1. Sc2S2Se (Immm), (100) slab, 14.9 Å thick film: HSE12s (remark: doubtful: it includes the strain energy of another functional's geometry) surface energy γ 1.07 J m-2
2. Mg3ZnAl3Ge2 (P-62m), (10-10) slab, 11.7 Å thick film: DFT-PBEsol surface energy γ 0.85 J m-2
3. Al2BP2As (I-4m2), (100) slab, 9.1 Å thick film: r²SCAN+D4+SOC surface energy γ 0.99 J m-2
4. ordered Rb0.5K0.5Cl (Fm-3m), (110) slab, 5.4 Å thick film: OFR2 (remark: doubtful: it includes the strain energy of another functional's geometry) surface energy γ 0.23 J m-2
5. Ti5In4 (I4/mmm), (110) slab, 14.3 Å thick film: DFT (LDA) (remark: doubtful: it includes the strain energy of another functional's geometry) surface energy γ 1.88 J m-2
6. TiCuSb (I4/mmm), (001) surface, 20.1 Å film: vdW-DF2 surface energy γ 0.48 J m-2
7. BaCa (P4/nmm), (100) surface, 14.0 Å film: DFT (LDA) (remark: doubtful: it includes the strain energy of another functional's geometry) surface energy γ 0.47 J m-2
8. CaCO3 (P-1), (001) surface, 12.5 Å film: r²SCAN+rVV10 surface energy γ 0.54 J m-2 [experiment: CaCO3 (R-3c): surface energy 0.23 J/m² (single crystal, 298 K)]
9. V2RhGa (I4/mmm), (100) slab, 4.1 Å thick film: DFT-HSE06 (remark: doubtful: it includes the strain energy of another functional's geometry) surface energy γ 2.24 J m-2
10. La3Cr2N6 (I4/mmm), (101) slab, 3.7 Å thick film: DFT-r2SCAN surface energy γ 1.07 J m-2
11. Ir2B3 (P63/mmc), (10-10) slab, 8.0 Å thick film: HSE12 (remark: doubtful: it includes the strain energy of another functional's geometry) surface energy γ 1.78 J m-2
12. monoclinic LaTaO4, (001) slab, 11.5 Å thick film: DFT-PBEsol surface energy γ 0.95 J m-2
13. Rh5Ge2Si (Pbam), (100) slab, 8.1 Å thick film: DFT-HSE06 (remark: doubtful: it includes the strain energy of another functional's geometry) surface energy γ 1.85 J m-2
14. BaSrPt (P3m1), (11-20) slab, 4.4 Å thick film: rev-vdW-DF2 (remark: doubtful: it includes the strain energy of another functional's geometry) surface energy γ 0.60 J m-2
15. ScCoP (Pnma), (010) slab, 9.3 Å thick film: DFT (LDA) (remark: doubtful: it includes the strain energy of another functional's geometry) surface energy γ 2.47 J m-2
16. ordered W0.5Mo0.5Ge0.5Si1.5 (Cmcm), (010) slab, 4.0 Å thick film: MACE-MPA-0 (machine-learned potential) surface energy γ 1.87 J m-2